Q: What does PBEsol on HSE06 geometries give for Li on Ga's site in beta-Ga2O3 (C2/m) (charge -1, spin 1/2, on the Ga site with 4 O at a mean 1.84 Å, about Cs symmetry, nucleus: Ga with 6 O at 1.84 to 2.13 Å, 4.3 Å from the atom with the most spin, mean of 2 alike) (remark: the isotropic part lacks core polarization)?
A: The gallium-69 contact hyperfine constant is -14.8 MHz and the axial hyperfine coupling constant b of ⁶⁹Ga (with A∥ = a + 2b) is 0.34 MHz.